Calculated properties

| crystal | space group | system | theory | result |
|---|---|---|---|---|
| ThBa2P2S | No. 164 | - | r2SCAN+rVV10 | net moment 0.00 μB/atom |
| CaIBr (calcium bromide iodide) | No. 74 | - | r2SCAN+rVV10 | net moment 0.00 μB/atom |
| NaAlH4 | P-43m | - | PBE | net moment 0.00 μB/atom |
| ordered InTe0.5S0.5 | No. 6 | - | r2SCAN+rVV10 | density 5.20 g/cm³; energy above competing phases 26 meV/atom; cohesive energy 3.26 eV/atom |
| GaNi3Li4Ge2 | No. 160 | - | r2SCAN | volume 12.5 Å³/atom |
| ZrLi2P2 | No. 164 | - | rev-vdW-DF2 | volume 16.8 Å³/atom |
| NpPt2Ge2 | P21/c | temperature: 1200 | PET-OMat, by heating in classical dynamics | temperature of its mean structure's first change of symmetry in dynamics under a universal potential 638 K |
| RhNaS2 | No. 166 | - | HSE06 | calculated least direct gap 2.25 eV |
| PbF3 | No. 166 | - | r2SCAN+rVV10 | density 7.59 g/cm³; cohesive energy 3.74 eV/atom |
| Fe2NaO3 | No. 3 | - | r2SCAN+U | energy of formation -1.65 eV/atom |
| Os2ThGe2 | No. 129 | - | r2SCAN | energy of formation -0.41 eV/atom |
| SnFeCsS3 | No. 69 | - | r2SCAN+rVV10 | lead of parallel spins over the best other order -363.2 meV per magnetic atom |